Computed values

1. Pt<sub>4</sub>As<sub>7</sub>N (R3, rhombohedral): PBEsol electronic DOS in a window of about ±0.4 eV centered on the Fermi energy 0.170 states/eV per atom, mixing energy relative to PtN<sub>2</sub> and PtAs<sub>2</sub> in the Pa-3 structure 156.1 meV per atom
2. ZrTiCSe (P-6m2, hexagonal), V<sub>Se</sub><sup>0</sup> defect (next to 6 Zr), supercell of 32 atoms: HSE06 electronic DOS in a window of about ±0.4 eV centered on the Fermi energy 0.264 states/eV per atom
3. Ca<sub>3</sub>YZr<sub>2</sub>N<sub>6</sub> (C2/m, monoclinic): HISS electronic DOS in a window of about ±0.4 eV centered on the Fermi energy 0.463 states/eV per atom
4. SrCaF2 (R-3m), O substituting for F, 12.5% O: r2SCAN (remark: doubtful: the average over energy may be far from the value at the Fermi level itself, and can even change the other way) electronic DOS in a window of about ±0.4 eV centered on the Fermi energy 0.266 states/eV per atom